DFT results

crystal & space group & method & bulk modulus [GPa] \\
\hline
Mo$_2$InTlO$_8$ & P$\bar{3}$m1, no. 164 & LDA & 54 \\
In$_2$ZnMgSr & I$\bar{4}$m2, no. 119 & MACE-MPA-0 (machine-learned potential) & 35 \\
CaMgO$_2$ & Pmmn, no. 59 & PBEsol & 132 \\
PbSWO$_6$ & P3, no. 143 & r2SCAN & 47 \\
CuMoTi & P4/nmm, no. 129 & EAM (force field) & 141 \\
TlIrTiMg & F$\bar{4}$3m, no. 216 & LDA & 154 \\
Li2CdGeSe2Te2 & Fmm2 & MACE-MPA-0 (machine-learned potential) & 26 \\
RbNbS2 & P-6m2 & PBEsol & 76 \\